DFT results

Q: What does ωB97M-V//r2SCAN+rVV10 give for isopropoxodimethylaluminium adsorbed on amorphous HfO₂ surface with an OH density of 6.7 nm⁻² (A = 1.19 nm² per cell) (remark: not checked against measurements; includes a rearrangement of the surface; one patch of a glass that a learned potential made)?
A: The ΔE_ads for the molecularly adsorbed state (negative = stable) is -2.90 eV.

Task: estimate the transition-state theory on RPBE//r2SCAN+rVV10 result for the reaction CH3* + H* → CH4(g) (recombinative desorption) at two bonded surface atoms (Ga-CH3 and N-H) on otherwise clean GaN(101̄0) at ε_∥ = +3.0% (A = 1.40 nm² per surface cell) (remark: r2SCAN+rVV10 missed its lab check on barriers).
Answer: log10 k (k in s⁻¹) at 700 °C 1.9, log10 k (k in s⁻¹) at 900 °C 3.9 and log10 k (k in s⁻¹) at 1100 °C 5.3

Q: What does RPBE//rev-vdW-DF2 give for the reaction MoH2* + H* → MoH* + H2* on Si-terminated Mo3Si(110) (remark: this method puts whole depositions too far uphill)?
A: The reaction energy with each species adsorbed separately is -0.06 eV.

Task: estimate the PBEsol on r2SCAN geometries result for Ge replacing W at the coherent twin interface with (112) twin plane in W (Im3̄m, #229) (remark: not checked against measurements).
Answer: segregation energy at the site closest to the fault plane (negative = bound) -0.042 eV and segregation energy at the lowest-energy site near the fault (negative = bound) -0.388 eV

Q: What does optB88-vdW//r2SCAN+rVV10 give for MoO2Cl2 adsorbed on a full inhibitor layer of tris(dimethylamino)(methyl)silane (bound by SiMe(NMe2)3 + H* → SiC5H15N2* + C2H7N; 1.8 per nm²), less one molecule per cell, on amorphous Al₂O₃ surface with an OH density of 7.2 nm⁻² (A = 1.11 nm² per cell) (remark: not checked against measurements; one patch of a glass that a learned potential made; the slab has a lower form)?
A: The ΔE_ads for the molecularly adsorbed state (negative = stable) is -1.48 eV.

Q: What does rev-vdW-DF2 give for the band of the symmetric C-H stretch of CH3 bonded to O (3 modes per cell) at the reacting site after the step O-H* + Hf(OMe)4 → O-Hf(OMe)3* + MeOH on α-cristobalite SiO2(101) with 4.9 single silanols per nm² (1.6 nm² cell) (remark: such values missed their lab check in r2SCAN+rVV10; the product may have lower forms)?
A: The ω_harm (intensity-weighted mean) is 2908 1/cm.

Q: What does B2GP-PLYP-D3(BJ)//ωB97X-D3(BJ) give for the gas-phase ion-pair formation e⁻ + SiHMeCl → SiMeCl⁺ + H⁻ + e⁻ (remark: not checked against measurements)?
A: The reaction threshold energy from thermochemistry at 0 K is 10.38 eV.

Q: What does scalar-relativistic LDA give for a free pair of neutral hafnium and lead atoms (lowest electronic state found, head-on collision, vs. center-of-mass energy) (remark: not checked against measurements)?
A: The classical turning point at 300 eV is 1.022 Å, the classical turning point at 1000 eV is 0.778 Å and the classical turning point at 3000 eV is 0.588 Å.

Q: What does harmonic transition-state theory on r2SCAN+rVV10//rev-vdW-DF2 give for SiH₄(a) + Cl(a) → SiH₃(a) + HCl(a) on C54 TiSi₂(111) (Si-terminated) (remark: the same calculation in rev-vdW-DF2 missed its lab check on barriers; a pose with a barely broken bond is lower)?
A: The log10 k_fwd (s⁻¹ per site, unit coverages) at 200 °C is 1.4, the log10 k_fwd (s⁻¹ per site, unit coverages) at 300 °C is 3.0 and the log10 k_fwd (s⁻¹ per site, unit coverages) at 400 °C is 4.1.

Task: estimate the RPBE//rev-vdW-DF2 result for Mo(321) with adsorbed CCHCCHO (remark: the same calculation in rev-vdW-DF2 missed its lab check).
Answer: formation energy relative to CH₄(g), H₂O(g) and H₂(g) 4.29 eV

Task: estimate the r2SCAN ΔSCF on r2SCAN+rVV10 geometries result for a surface Al atom (bonded to 3 N, and to Cl of the adsorbate; 0.1 Å above the adsorbate-free surface's top heavy atom) beside reacted SiCl4 (split into Cl3Si (on Al and N) and Cl (on Al)) on AlN(101̄0) (clean surface) (adsorbate coverage of 1.08 per nm²) (remark: its lab check passed, but had no case like this; its calibration, in a metal, may not carry over; other products may be lower).
Answer: Al 2p3/2 core ionization energy (relative to the vacuum level of the surface with no adsorbate, calibrated using one experimental peak) 78.73 eV

Task: estimate the r2SCAN+rVV10//rev-vdW-DF2 result for PtSi (101) (Pnma, #62) (outer planes as cut: Si/Pt2/Pt/Pt at depths of 0.0/0.2/1.7/1.8 Å, axes: 5.7 × 3.6 × 6.0 Å) (remark: not checked against measurements).
Answer: workfunction 4.85 eV
Experimentally, PtSi (Pnma) has a work function of 4.97 eV.

Task: estimate the ωB97X-D3(BJ) result for the gas-phase silylation MoO2F2 + SiHCl3 → MoO2(SiCl3)F + HF (remark: a species has a lower, rearranged form).
Answer: ΔS_r(T = 298 K, P = 1 bar) -8.7 J/(mol K) and ΔZPE_rxn -3.1 kJ mol⁻¹

Q: What does r2SCAN+rVV10 give for the reaction Si-H* + SiMe3Cl → Si-SiMe3* + HCl (ligand exchange on a hydrogen-ended surface) on Si(100)-(2×1), with one H on each dimer atom (1.18 nm² cell)?
A: The ZPE shift of the forward reaction barrier, from the adsorbed state is -0.07 eV, the zero-point energy correction to the transition-state energy relative to the separated reactants is -0.05 eV, the change in zero-point energy on adsorption, before reaction is 0.02 eV and the ZPE contribution to the overall reaction energy, with reactants and products both at infinite separation is -0.03 eV.

Q: What does HSE06 on r2SCAN geometries give for an O atom (bonded to 2 In and 2 Zn; 3.66 Å from the defect) at an O vacancy (charge 0; the missing O was bonded to 2 In and 2 Zn; nearest metals Zn at 2.1 Å, In at 2.3 Å, Zn at 2.3 Å, In at 2.5 Å and Zn at 2.9 Å) in amorphous multicomponent oxide with In, Ga and Zn cations in a mole ratio of 5:1:6 (remark: such values missed their lab check; a learned potential made the glass; it may ionize in a larger cell)?
A: The electric quadrupole coupling constant C_Q of the O-17 nucleus is 2.00 MHz.

Q: What does DD-r2SCAN give for an Al substitutional on Sc in bixbyite Sc₂O₃ (minimum-energy configuration at every charge state) (remark: its two charges lie on unlike sites or axes; not checked against measurements)?
A: The trap level E_t − E_v (+/0) is 1.04 eV, the dε(+1/0)/dP, referenced to the VBM is -15 meV/GPa and the pressure derivative of the (+1/0) level depth below the conduction-band minimum is 23 meV/GPa.

Task: estimate the scalar-relativistic MP2 result for a free pair of neutral scandium and ruthenium atoms (lowest electronic state found, head-on collision, vs. center-of-mass energy) (remark: not checked against measurements; less sure, as one determinant describes the pair poorly; far from CCSD(T), as second order isn't enough).
Answer: classical turning point at 1 eV 1.473 Å and classical turning point at 3 eV 1.435 Å

Q: What does r²SCAN give for a N substitutional on As in zinc-blende BAs (neutral charge state)?
A: The N–B distance to the 4 nearest B neighbors is 1.72 Å and the N–B stretching force constant for the 4 nearest B neighbors is 2.0 eV/Å².

Task: estimate the r2SCAN on HSE06 geometries result for O at an interstitial site next to a C substitutional on N in beta-Si₃N₄ (P6₃/m, #176) (charge +2, spin 1/2, on the N site with 3 Si at a mean 1.73 Å, about C1 symmetry, nucleus: O with 1 C at 1.38 Å and 2 Si at 1.78 to 1.81 Å, part of the defect, 1.38 Å from the atom with the most spin) (remark: in a test radical the isotropic part was over 25% off the all-electron value).
Answer: ¹⁷O Fermi contact term -16.1 MHz and ¹⁷O axial hyperfine parameter b with A∥ = a + 2b -9.06 MHz

Q: What does r2SCAN + a Boltzmann size-effect model give for MgCu2-type Al₂Sc (monocrystalline with (001) top facet, current flow along [110], zero surface specularity) (remark: not checked against measurements; its bulk resistivity comes from a calculation that missed its lab check)?
A: The electrical resistivity as a 5 nm thin film at 295 K is 27.3 uOhm cm, the electrical resistivity as a 10 nm thin film at 295 K is 22.0 uOhm cm and the electrical resistivity as a 20 nm thin film at 295 K is 18.9 uOhm cm.

Q: What does HSE06 give for a missing O atom near the interface of SiO₂ with 4H-SiC(112̄0) (2.2 Å deep in the a-SiO₂ layer measured from interface 2, bonded to 2 Si) (remark: one site in one model; a metastable level; not converged with the cell's size; this method missed its lab check)?
A: The +2/+1 trap level above the valence band edge of 4H-SiC is 0.72 eV, the depth of the +2/+1 charge transition level below the conduction band edge of 4H-SiC is 2.42 eV, the defect level (+2/+1) above E_V of a-SiO₂ is 2.87 eV and the depth of the (+2/+1) defect level below the conduction band edge of amorphous SiO₂ is 4.60 eV.

Q: What does rev-vdW-DF2 give for MoBr₂ (Cmce, #64) (remark: not checked against measurements)?
A: The harmonic formation free energy at 200 °C relative to solid Mo and gaseous Br₂ at 1 bar is -0.586 eV per atom, the harmonic formation free energy at 300 °C relative to solid Mo and gaseous Br₂ at 1 bar is -0.531 eV per atom and the harmonic formation free energy at 400 °C relative to solid Mo and gaseous Br₂ at 1 bar is -0.477 eV per atom.

Q: What does optB88-vdW//rev-vdW-DF2 give for Ru(cyclo[C(CH2CH3)CCHCHCH])(EtCp) adsorbed on Ru(10-15) (remark: the same calculation in rev-vdW-DF2 missed its lab check)?
A: The formation energy E_f with respect to solid ruthenium and gaseous CH₄ and H₂ is 9.54 eV.

Q: What does ωB97M-V/SMD//B3LYP-D4 give for aqueous Si-O scission with H₃PO₄ as the etching species (SiF₃-OSiH₃ cluster for SiO₂) (explicit solvation by 3 further H2O, 1 mol dm⁻³ etchant, by an associative mechanism) (remark: this method missed its lab check)?
A: The ΔG‡(25 °C, largest rise from reactants or any earlier minimum) is 49.6 kJ mol⁻¹, the log10 of the per-bond transition state theory rate in s⁻¹ at 25 °C in 1 M etchant is 4.1 and the log k_2 (Eyring, per bond, k_2 in M⁻¹ s⁻¹, 25 °C, infinite dilution) is 4.1.